We ran DD-PBE0 on HSE06 geometries on Ti on Zr's site next to a vacancy of O in monoclinic ZrO2 (P21/c) (charge -1, spin 1/2, on the O site with 3 Zr at a mean 2.09 Å, about C1 symmetry, nucleus: Zr with 6 O at 2.04 to 2.29 Å, 3.85 Å from the atom with the most spin) (remark: not checked against measurements; the sign means little, as η is near 1) and found that its quadrupolar coupling constant of ⁹¹Zr is 38.9 MHz.